Calculations on neutral V_Al (next to 8 Cu and 4 Ti) in TiCu4ZnAl2 (P4/mmm, tetragonal) (32-atom cell, μi = μi(pure element)) with PET-OMAD-S (machine-learned potential) yield a defect formation enthalpy ΔHf of 2.6 eV.

With DFT-HSE06, we obtain for neutral B_i in Pd5In (R32, rhombohedral) (24-atom supercell, Pd-rich conditions) (remark: doubtful: it includes the strain energy of another functional's geometry) a defect formation enthalpy ΔHf of -0.4 eV.

Calculations on neutral V_O in calcium squarate (I4_1/amd, tetragonal) (36-atom cell, μi = μi(pure element)) with DFT-r2SCAN yield a defect formation enthalpy ΔHf of 4.5 eV.

With DFT-r2SCAN, we obtain for neutral V_Cd (site 1 of 2) in MgCd2Te3 (P2_1, monoclinic) (24-atom cell, μi = μi(pure element)) a defect formation enthalpy ΔHf of 3.2 eV.